Calculations on rhombohedral MgTi2C (R3m) with r2SCAN meta-GGA yield a volume per atom of 15.5 A^3/atom.
With HSE06 hybrid DFT, we obtain for a neutral missing oxygen atom (site 1 of 3) in triclinic Sr2ZrTaO6 (P-1) (periodic cell with 30 atoms) a density of states within about 0.4 eV of the Fermi energy of 0.222 states/eV per atom.